DFT results

When an O atom (bonded to 3 In; 3.38 Å from the defect) at an O vacancy (charge 0; the missing O was bonded to 4 In; nearest metals In at 1.6 Å, In at 1.8 Å, In at 2.4 Å, In at 2.5 Å and In at 3.7 Å) in amorphous In2O3 (a-In2O3) is calculated with LAK on r2SCAN geometries (remark: such values missed their lab check; a learned potential made the glass), the quadrupole coupling C_Q of ¹⁷O is 4.57 MHz.
When CH3C(CH2)CH3 adsorbed on Al-terminated RuAl(100) is calculated with optB88-vdW//rev-vdW-DF2 (remark: the same calculation in rev-vdW-DF2 missed its lab check), the adsorption energy (negative if bound) is -0.92 eV and the formation energy (against CH4(g) and H2(g)) is 2.34 eV.
When the reaction Si3H8(g) → SiH(SiH3)2* + H* (dissociative adsorption; SiH(SiH3)2 goes to the Ge atom and H to the Si atom) at the two atoms of one dimer (bare Si and bare Ge) on otherwise H-saturated Si(001)(2×1) (surface cell area 2.36 nm²) is calculated with r2SCAN+rVV10 (remark: not checked against measurements), the adsorption energy before reaction (negative if bound) is -0.62 eV and the reaction energy (from the separated reactants to the product) is -2.41 eV.
We ran r2SCAN+rVV10 on the reaction O-H* + AlMe3 → O-AlMe2* + CH4 (AlMe3 = trimethylaluminium) at a full inhibitor layer of aniline (bound by aniline + OH* → C6H6N* + H2O; 4.5 per nm²) on OH-terminated amorphous Al2O3 (7.2 OH nm⁻²) (1.11 nm² surface unit cell) (remark: one patch of a glass that a learned potential made; the slab has a lower form) and found that its Bader charge of the reacting O atom at the transition state is -1.58 e, its Bader charge of the reacting H atom at the transition state is 0.49 e, its Bader charge of the reacting Al atom at the transition state is 2.41 e and its Bader charge of the reacting C atom at the transition state is -0.73 e.
When lithium and gallium co-doped ZnO, hexagonal BN-like polymorph with planarity enforced, 4.17% and 4.17% of cation sites respectively (no applied stress, one SQS realization with cell contents Zn44Li2Ga2O48) is calculated with HSE06 on r2SCAN+rVV10 geometries (remark: this method missed its lab check), the calculated band gap (counting any defect levels) is 2.62 eV.
We ran rev-vdW-DF2 on PO adsorbate on the silicon-terminated (111) face of TiSi2 in the C54 structure and found that its shortest bond from adsorbate O to surface Si is 1.76 Å, its shortest bond from adsorbate O to surface Ti is 2.26 Å, its shortest bond from adsorbate P to surface Si is 2.34 Å, its shortest bond from adsorbate P to surface Ti is 2.51 Å and its O-P bond length within the adsorbate is 1.74 Å.
When Ga-site Ge at the (11-20) prism-plane stacking fault in hexagonal GaN (gallium nitride) (P6_3mc) (fault vector 1/2[1-101], defect charge q = +1) is calculated with HSE06 on r2SCAN geometries (remark: not checked against measurements), the segregation energy (on the site nearest the fault plane, negative if bound) is 0.036 eV and the segregation energy (on the lowest site near the fault, negative if bound) is -0.122 eV.
We ran r2SCAN+rVV10 on CH4 adsorbed on bare In0.5Ga0.5As(110) (coverage 0.69 per nm², intact) (remark: the alloy is an ordered stand-in) and found that its net Bader charge on the adsorbate is -0.02 e and its vacuum level shift on adsorption is -0.12 eV.
We ran r2SCAN+rVV10 on the reaction Ga-O + HF → Ga-F + H-O of one molecule with one Ga-O bond in non-crystalline InGaZnO4 (at one 1.84 Å bond picked as typical, with the attacked Ga bonded to 4 O, and the leaving O to 2 Ga and 2 In at angles of 104°, 121° and 135° to the bond, in the product) (remark: a learned potential made the glass; other bonds change too; the molecule falls apart with no barrier; the attacked bond doesn't fully break) and found that its distance from the attacked Ga to the leaving O is 1.89 Å, its distance from the attacked Ga to the molecule's F is 2.09 Å, its distance from the molecule's F to the transferred H is 3.28 Å and its distance from the leaving O to the transferred H is 0.97 Å.
We ran RPBE//rev-vdW-DF2 on the reaction PtCl2(CO)2(g) + Si2H6(g) → PtSi(s) + SiCl2(g) + 2 CO(g) + 3 H2(g) (remark: this method missed its lab check, putting depositions too far uphill) and found that its electronic reaction energy is -0.25 eV, its reaction free energy with each gas at 1 bar (200 °C) is -2.86 eV, its reaction free energy with each gas at 1 bar (300 °C) is -3.34 eV and its reaction free energy with each gas at 1 bar (400 °C) is -3.83 eV.
When a Fe interstitial defect (Fe_i) in 4H-silicon carbide (P6_3mc) (4H polytype, charge 0, spin 1, about C3v symmetry, nucleus: C with 4 Si at 1.88 to 1.89 Å, 4.63 Å from the atom with the most spin, mean of 3 alike) is calculated with HSE, the isotropic ¹³C hyperfine coupling a is 3.88 MHz, the axial ¹³C hyperfine coupling b (A∥ = a + 2b) is 0.73 MHz, the net spin on the atom (in its Voronoi cell) is 0.012 electrons, the net s spin on the atom (in its PAW sphere) is 0.001 electrons and the net p spin on the atom (in its PAW sphere) is 0.006 electrons.
When cubic Rh (rhodium) (Fm-3m) (under uniaxial tension along [100], all other stress components relaxed) is calculated with r²SCAN (remark: run without spin, though a magnetic state lies lower at the highest stress; past the first instability in r2SCAN), the volume change (at 12.5% tensile strain) is 5.8 %, the volume change (at 15% tensile strain) is 6.9 %, the volume change (at 17.5% tensile strain) is 7.8 %, the volume change (at 20% tensile strain) is 9.0 %, the volume change (at 22.5% tensile strain) is 10.2 % and the volume change (at 25% tensile strain) is 11.5 %.
When the gas-phase dissociative ionization e⁻ + ScHCl2 → ScCl2 + H⁺ + 2 e⁻ is calculated with PBE0-D3(BJ)//ωB97X-D3(BJ) (remark: not checked against measurements), the thermochemical threshold energy at 0 K is 16.58 eV.
When the (100) surface of monoclinic HfO2 (hafnium oxide) (P2_1/c) (baddeleyite structure, axes a < b < c, β = 100°, 20.2 Å slab, relaxed in the 1×1 cell, cut between atomic planes 0.72 Å apart, with O outermost on both sides, for the outermost O atom) is calculated with r²SCAN, the outward displacement from the bulk site is -0.06 Å, the lateral displacement from the bulk site is 0.18 Å, the Bader charge is -1.21 e and the shortest O-Hf distance is 1.953 Å.
When the reaction TiCl4 → TiCl3* + Cl* (with one of the surface's OH pulled off it and onto the Ti, so that the unit has no bond to the surface) on Cu2O(100) with 5.6 bridging OH/nm² (model of native copper oxide) (1.43 nm² surface unit cell) is calculated with r2SCAN+rVV10 (remark: this method missed its lab check on barriers; includes a rearrangement of the surface), the activation barrier (from the adsorbed state) is 0.06 eV.
When solid C20H34Ge2N4 (SMILES CC[N]1[Ge][N](CC)c2cc3c(cc21)[N](CC(C)(C)C)[Ge][N]3CC(C)(C)C) (crystal of discrete molecules packed in P21/c, 4 f.u. in the primitive cell) is calculated with PBE0-D4//rev-vdW-DF2 (remark: the same calculation in rev-vdW-DF2 missed its lab check on differences between like compounds), the static sublimation energy (no vibrations) is 158.8 kJ/mol, the sublimation enthalpy at 298 K (estimated as the static energy minus 2RT) is 153.9 kJ/mol and the D4 dispersion part of the static sublimation energy is 178.0 kJ/mol.
We ran ωB97M-V//PBE0-D3(BJ) on the gas-phase reaction Bi(OiPr)3 + H2O → Bi(OH)(OiPr)2 + iPrOH (remark: not checked against measurements; the barrier from the reactants' complex may be much higher) and found that its activation enthalpy at 298 K (one step, from separated reactants) is 18.1 kJ/mol, its Gibbs energy of activation at 298 K and 1 bar (one step, from separated reactants) is 63 kJ/mol, its Gibbs energy of activation at 500 K and 1 bar (one step, from separated reactants) is 94 kJ/mol and its Gibbs energy of activation at 700 K and 1 bar (one step, from separated reactants) is 124 kJ/mol.
When Bi at the Si position (Bi_Si) in β-silicon nitride (net spin moment: 0 μB for charge +1, 1 μB for charge 0) is calculated with HSE06 + one-dimensional multiphonon theory (remark: one charge is never the lowest (negative U); such values missed their lab check badly, and real capture can be far faster), the direct multiphonon capture cross-section at 300 K (hole capture at charge 0) is 7.8e-20 cm², the direct multiphonon capture cross-section at 150 K (hole capture at charge 0) is 6.3e-20 cm², the direct multiphonon capture cross-section at 450 K (hole capture at charge 0) is 1.5e-19 cm², the direct multiphonon capture coefficient at 300 K (hole capture at charge 0) is 9e-13 cm³/s and the activation energy of the capture cross-section near 300 K (hole capture at charge 0) is 0.03 eV.
We ran r2SCAN+rVV10 on a slab model of the orthorhombic Pca21 Hf0.5Zr0.5O2 (110) surface (free-standing, 3 cation layers) (P ∥ c, alternating Hf/Zr planes, unpassivated) (remark: not checked against measurements; it may have no barrier to the lower form; only metastable; the k-mesh can miss a band edge) and found that its ionisation energy (face with the higher vacuum level) is 5.15 eV, its ionisation energy (face with the lower vacuum level) is 5.11 eV, its electron affinity (face with the higher vacuum level) is 1.79 eV, its electron affinity (face with the lower vacuum level) is 1.76 eV and its calculated band gap (counting any surface states) is 3.35 eV.
When gaseous Ta(NEt2)3⁻ (doublet, anion of: tris(diethylamido)tantalum) is calculated with B2GP-PLYP-D3(BJ)//ωB97X-D3(BJ) (remark: spin-contaminated; an electronic state is unsure; more diffuse functions might bind the anion more; the ion is at best metastable), the electronic energy of the quartet relative to the doublet is 0.09 eV.
We ran HSE06 on r2SCAN geometries on an O atom (neighbours In at 2.04 Å (which has 5 O), In at 2.22 Å (5 O), In at 2.24 Å (6 O); 2.84 Å from the defect) at an O vacancy holding one H (charge -1; as H on metal; the missing O was bonded to 4 In; nearest metals In at 2.2 Å, In at 2.4 Å, In at 2.5 Å, In at 2.6 Å and In at 2.6 Å) in amorphous In-Ga-Zn oxide (In:Ga:Zn = 10:1:1) (remark: such values missed their lab check; a learned potential made the glass; it may ionize in a larger cell; metals trap two of the electrons, and in HSE06 such forms are almost never as stable as charge +1) and found that its quadrupole coupling C_Q of ¹⁷O is 4.55 MHz and its field-gradient asymmetry η is 0.60.
We ran HSE06 ΔSCF on an O atom (bonded to 2 Si at 1.61 to 1.62 Å with an angle of 129°; 4.8 Å from the defect's centre; 6.1 Å into the amorphous SiO2 from the interface) at interstitial H (charge -1; 5.2 Å into the amorphous SiO2 from the interface) in a stack of m-HfO2(001) on a-SiO2 (remark: atoms' shifts narrowly missed their lab check; one small model of the interface) and found that its core-level O 1s binding-energy shift (relative to the same atom without the defect) is -0.54 eV.
When a self-supporting film (orientation (100), thickness 0.63 nm) of cubic Mo (molybdenum) (Im-3m) (thickness: 4 atomic layers, top-side adsorbate: ordered Cl at 10.1 atoms/nm², temperature: 300 K, transport direction: [011]) is calculated with PBEsol on rescaled r2SCAN geometries (remark: not checked against measurements; the adsorbed atoms are so close that they probably repel and overlap), the ballistic conductance per width (Fermi level shifted by -0.2 eV) is 7.87 G₀/nm, the ballistic conductance per width (Fermi level shifted by -0.1 eV) is 6.50 G₀/nm, the ballistic conductance per width (Fermi level shifted by +0.1 eV) is 7.05 G₀/nm and the ballistic conductance per width (Fermi level shifted by +0.2 eV) is 7.71 G₀/nm.
When a self-supporting film (orientation (111), thickness 0.95 nm) of cubic Ag (silver) (Fm-3m) (4 monolayers, 300 K, transport along [1-21]) is calculated with RPBE on rescaled r2SCAN geometries (remark: not checked against measurements), the ballistic conductance per width is 10.7 G₀/nm, the ballistic conductance per cross-sectional area is 0.852 ×10¹⁵ S/m², the ratio to the bulk's ballistic conductance per area is 1.03 and the ratio to the bulk's conductivity (at the same constant relaxation time) is 1.00.
When the gas-phase reaction Co(dmap)3 + H2O → Co(OH)(dmap)2 + Hdmap (dmap: 1-dimethylamino-2-propoxo) is calculated with ωB97M-V//PBE0-D3(BJ) (remark: not checked against measurements; a ground state's spin is unsure; the barrier from the reactants' complex may be much higher), the activation enthalpy at 298 K (one step, from separated reactants) is 19.7 kJ/mol, the Gibbs energy of activation at 298 K and 1 bar (one step, from separated reactants) is 66 kJ/mol, the Gibbs energy of activation at 500 K and 1 bar (one step, from separated reactants) is 98 kJ/mol and the Gibbs energy of activation at 700 K and 1 bar (one step, from separated reactants) is 130 kJ/mol.
When interstitial O in amorphous In-Ga-Zn oxide (In:Ga:Zn = 1:3:6) (at a site where it rests at charge 0 as a peroxide ion, with O bonded to Ga at 1.93 Å, Ga at 1.95 Å, and O bonded to Zn at 1.97 Å, Zn at 2.05 Å, Fermi level at the conduction band minimum, against ½O2) is calculated with HISS (remark: a learned potential made the glass; not checked against measurements, and a related check on crystals missed; a single hole may be bound too weakly; one site in one model; includes a lasting rearrangement of the glass), the formation energy (charge -1) is -0.65 eV.
We ran one-shot HSE06 on r2SCAN+rVV10 orbitals and geometries on a freestanding AlN thin film with (11-20) orientation and 10 cation layers derived from the wurtzite structure (P63mc) (bare surfaces) (remark: this method missed its lab check; the k-mesh can miss a band edge) and found that its ionisation energy (from the bulk band edge, mean of both faces) is 6.79 eV.
When an extra Al atom in amorphous Al3O3N (charge +1, mean over cells) is calculated with RPA on r2SCAN's orbitals (remark: not checked against measurements; a learned potential made the glass; charge or spin leaves the guest in some cells; a lower path may be missing; from 1 of 2 cells), the change from r2SCAN in the barrier to migrate 10 Å from its lowest site is -0.03 eV.
We ran HSE on Ta_W with adjacent adsorbed H in monolayer 2H-WS2 without substrate (remark: the same atoms are lower as another defect; such sites, shapes and spins missed their lab check) and found that its net spin moment (charge 0) is 0.0 μB, its distance from the Ta atom to its nearest neighbour, S (charge 0) is 2.42 Å, its Bader charge of the Ta atom (charge 0) is 1.82 e, its distance from the H atom to its nearest neighbour, S (charge 0) is 1.35 Å, its height of the H atom above the sheet's outer atomic plane (charge 0) is 1.25 Å and its Bader charge of the H atom (charge 0) is 0.09 e.
We ran transition-state theory on r2SCAN+rVV10 on one NO molecule in non-crystalline Si4O5N2 (bottleneck in one glass model, ring made of 7 Si, 2 N and 5 O atoms, centred 1.81 Å from the nearest unperturbed host atom, closest guest–host contact N–O at 2.17 Å) (remark: not checked against measurements; a learned potential made the glass; the search can miss sites where the gas takes an electron or reacts; uncertain by an order of magnitude or more; a real film may be far more permeable) and found that its log10 of the permeability in mol/(m s Pa) (that cell's, dilute gas, 25 °C) is -51.6, its log10 of the permeability in mol/(m s Pa) (that cell's, dilute gas, 200 °C) is -38.5, its log10 of the permeability in mol/(m s Pa) (that cell's, dilute gas, 400 °C) is -31.8 and its log10 of the permeability in mol/(m s Pa) (that cell's, dilute gas, 900 °C) is -24.9.
We ran HISS + transition-state theory with a kT/h prefactor on a regular Al-Sn bond near the interface of amorphous Al2O3 on SnO(001) (0.7 Å into the SnO from interface 1, total charge 0, reaction: Al-Sn + H2 → Al-H + H-Sn) (remark: one path at one site in one model; not checked against measurements) and found that its log10 of the zero-point-corrected reverse rate per second (at 125 °C) is 8.5 and its log10 of the zero-point-corrected reverse rate per second (at 400 °C) is 10.6.
We ran ωB97X-D3(BJ) on gaseous Zr(NH2)3⁺ (singlet, cation of: triamidozirconium) and found that its zero-point energy is 2.057 eV.